K2CuP [Cmcm]; r2SCAN+rVV10; lowest optical phonon frequency ω<sub>opt</sub>(Γ): 81 1/cm; top of the phonon spectrum at Γ with the LO–TO correction applied: 375 1/cm
rhombohedral SbI3 [R-3]; r2SCAN+rVV10; lowest optical phonon frequency ω<sub>opt</sub>(Γ): 37 1/cm; top of the phonon spectrum at Γ with the LO–TO correction applied: 179 1/cm; smallest principal static dielectric constant: 6.48
Tl2C2O4 [P21/c]; r2SCAN+rVV10; lowest optical phonon frequency ω<sub>opt</sub>(Γ): 39 1/cm; top of the phonon spectrum at Γ with the LO–TO correction applied: 1647 1/cm
rhombohedral NaGeBO<sub>4</sub> [R3c, no. 161]; r2SCAN+rVV10; lowest optical phonon frequency ω<sub>opt</sub>(Γ): 67 1/cm; top of the phonon spectrum at Γ with the LO–TO correction applied: 1090 1/cm
orthorhombic ZnSb<sub>2</sub> [Pna2<sub>1</sub>, no. 33]; r2SCAN+rVV10; lowest optical phonon frequency ω<sub>opt</sub>(Γ): 40 1/cm; top of the phonon spectrum at Γ with the LO–TO correction applied: 217 1/cm
orthorhombic Bi<sub>4</sub>O<sub>7</sub> [Pnma, no. 62]; r2SCAN+rVV10; lowest optical phonon frequency ω<sub>opt</sub>(Γ): 28 1/cm; top of the phonon spectrum at Γ with the LO–TO correction applied: 652 1/cm; average frequency of the IR-active modes: 93 1/cm
NbS2ICl [C2/m]; r2SCAN+rVV10; lowest optical phonon frequency ω<sub>opt</sub>(Γ): -79 1/cm; top of the phonon spectrum at Γ with the LO–TO correction applied: 601 1/cm
monoclinic SrGeP<sub>2</sub>Se<sub>6</sub> [P2<sub>1</sub>, no. 4]; r2SCAN+rVV10; lowest optical phonon frequency ω<sub>opt</sub>(Γ): 44 1/cm; top of the phonon spectrum at Γ with the LO–TO correction applied: 486 1/cm; average frequency of the IR-active modes: 84 1/cm
NaCl-type neodymium(III) nitride; r2SCAN+rVV10; lowest optical phonon frequency ω<sub>opt</sub>(Γ): -182 1/cm; maximum zone-center phonon frequency without the nonanalytic correction: -182 1/cm
orthorhombic CsYZnSe<sub>3</sub> [Cmcm, no. 63]; r2SCAN+rVV10; lowest optical phonon frequency ω<sub>opt</sub>(Γ): 39 1/cm; top of the phonon spectrum at Γ with the LO–TO correction applied: 249 1/cm
gamma-barium metaphosphate; r2SCAN+rVV10; lowest optical phonon frequency ω<sub>opt</sub>(Γ): 52 1/cm; top of the phonon spectrum at Γ with the LO–TO correction applied: 1317 1/cm
tetragonal Rb<sub>3</sub>TlCl<sub>4</sub> [P4/mmm, no. 123]; r2SCAN+rVV10; lowest optical phonon frequency ω<sub>opt</sub>(Γ): 32 1/cm; top of the phonon spectrum at Γ with the LO–TO correction applied: 180 1/cm; average frequency of the IR-active modes: 44 1/cm
hexagonal TlPt<sub>2</sub>S<sub>3</sub> [P6<sub>3</sub>mc, no. 186]; r2SCAN+rVV10; lowest optical phonon frequency ω<sub>opt</sub>(Γ): 26 1/cm; top of the phonon spectrum at Γ with the LO–TO correction applied: 357 1/cm
beta-K2Te2 [P63/mmc]; r2SCAN+rVV10; lowest optical phonon frequency ω<sub>opt</sub>(Γ): 35 1/cm; top of the phonon spectrum at Γ with the LO–TO correction applied: 175 1/cm
PbPt(CN)4 [P2/c]; r2SCAN+rVV10; lowest optical phonon frequency ω<sub>opt</sub>(Γ): 25 1/cm; top of the phonon spectrum at Γ with the LO–TO correction applied: 2226 1/cm
monoclinic antimony selenide iodide [C2/m, no. 12]; r2SCAN+rVV10; lowest optical phonon frequency ω<sub>opt</sub>(Γ): 42 1/cm; top of the phonon spectrum at Γ with the LO–TO correction applied: 218 1/cm
monoclinic SrCaIBr<sub>3</sub> [Pc, no. 7]; r2SCAN+rVV10; lowest optical phonon frequency ω<sub>opt</sub>(Γ): 15 1/cm; top of the phonon spectrum at Γ with the LO–TO correction applied: 221 1/cm; average frequency of the IR-active modes: 25 1/cm
monoclinic CsP<sub>2</sub> [P2<sub>1</sub>/m, no. 11]; r2SCAN+rVV10; lowest optical phonon frequency ω<sub>opt</sub>(Γ): 40 1/cm; maximum zone-center phonon frequency without the nonanalytic correction: 532 1/cm
LiScMg2Si2 [P-4m2]; r2SCAN+rVV10; lowest optical phonon frequency ω<sub>opt</sub>(Γ): 151 1/cm; top of the phonon spectrum at Γ with the LO–TO correction applied: 379 1/cm
Ba3HBr5 [Amm2]; r2SCAN+rVV10; lowest optical phonon frequency ω<sub>opt</sub>(Γ): 37 1/cm; top of the phonon spectrum at Γ with the LO–TO correction applied: 731 1/cm; average frequency of the IR-active modes: 56 1/cm
tetragonal potassium bromoplatinite [P4/mmm, no. 123]; r2SCAN+rVV10; lowest optical phonon frequency ω<sub>opt</sub>(Γ): 56 1/cm; top of the phonon spectrum at Γ with the LO–TO correction applied: 233 1/cm
tetragonal thallium gallium ditelluride [I4/mcm, no. 140]; r2SCAN+rVV10; lowest optical phonon frequency ω<sub>opt</sub>(Γ): 22 1/cm; top of the phonon spectrum at Γ with the LO–TO correction applied: 227 1/cm; average frequency of the IR-active modes: 29 1/cm
monoclinic Zn<sub>2</sub>(NH<sub>2</sub>)F<sub>3</sub> [Pc, no. 7]; r2SCAN+rVV10; lowest optical phonon frequency ω<sub>opt</sub>(Γ): 38 1/cm; top of the phonon spectrum at Γ with the LO–TO correction applied: 3493 1/cm; average frequency of the IR-active modes: 137 1/cm
orthorhombic InAlTe<sub>2</sub> [Pmn2<sub>1</sub>, no. 31]; r2SCAN+rVV10; lowest optical phonon frequency ω<sub>opt</sub>(Γ): 37 1/cm; top of the phonon spectrum at Γ with the LO–TO correction applied: 332 1/cm
orthorhombic K<sub>2</sub>Na(BF<sub>4</sub>)<sub>3</sub> [P2<sub>1</sub>2<sub>1</sub>2<sub>1</sub>, no. 19]; r2SCAN+rVV10; lowest optical phonon frequency ω<sub>opt</sub>(Γ): 23 1/cm; top of the phonon spectrum at Γ with the LO–TO correction applied: 1165 1/cm
tetragonal caesium lithium molybdate [I-4, no. 82]; r2SCAN+rVV10; lowest optical phonon frequency ω<sub>opt</sub>(Γ): 45 1/cm; top of the phonon spectrum at Γ with the LO–TO correction applied: 945 1/cm; average frequency of the IR-active modes: 89 1/cm
tetragonal Li<sub>2</sub>ZnSiTe<sub>4</sub> [I-42m, no. 121]; r2SCAN+rVV10; lowest optical phonon frequency ω<sub>opt</sub>(Γ): 53 1/cm; top of the phonon spectrum at Γ with the LO–TO correction applied: 389 1/cm
cubic TlSbO<sub>3</sub> [Fd-3m, no. 227]; r2SCAN+rVV10; lowest optical phonon frequency ω<sub>opt</sub>(Γ): -58 1/cm; top of the phonon spectrum at Γ with the LO–TO correction applied: 764 1/cm
cubic TlAgSe [F-43m, no. 216]; r2SCAN+rVV10; lowest optical phonon frequency ω<sub>opt</sub>(Γ): 65 1/cm; highest phonon frequency: 103 1/cm
monoclinic BiGaSe<sub>3</sub> [Cm, no. 8]; r2SCAN+rVV10; lowest optical phonon frequency ω<sub>opt</sub>(Γ): 15 1/cm; top of the phonon spectrum at Γ with the LO–TO correction applied: 289 1/cm; average frequency of the IR-active modes: 97 1/cm
tetragonal Hg<sub>2</sub>GeSe<sub>4</sub> [I-4, no. 82]; r2SCAN+rVV10; lowest optical phonon frequency ω<sub>opt</sub>(Γ): 35 1/cm; top of the phonon spectrum at Γ with the LO–TO correction applied: 290 1/cm
orthorhombic Mg(BF<sub>4</sub>)F [Cmc2<sub>1</sub>, no. 36]; r2SCAN+rVV10; lowest optical phonon frequency ω<sub>opt</sub>(Γ): 40 1/cm; top of the phonon spectrum at Γ with the LO–TO correction applied: 1177 1/cm